First-principles data

According to r²SCAN, an O atom (bonded to 4 In at 2.11 to 2.20 Å) in amorphous InGaZnO4 (cooled at 3 K/ps) (defect-free, quenched sample 4) (remark: such values missed their lab check; a learned potential made the glass) has a ¹⁷O quadrupole coupling constant (C_Q) of -1.39 MHz and a η$_{Q}$ of 0.86.
According to LAK on r2SCAN geometries, an O atom (neighbours In at 2.07 Å (which has 5 O), In at 2.09 Å (4 O), In at 2.20 Å (6 O); 2.55 Å from the defect) at an O vacancy holding one H (charge +1; as H on metal; the missing O was bonded to 3 In; nearest metals In at 2.1 Å, In at 2.2 Å, In at 2.4 Å, In at 3.1 Å and In at 3.2 Å) in amorphous InGaZnO_x (In/Ga/Zn molar ratio 4/2/3) (remark: such values missed their lab check; a learned potential made the glass) has a ¹⁷O quadrupole coupling constant (C_Q) of 5.92 MHz and a η$_{Q}$ of 0.70.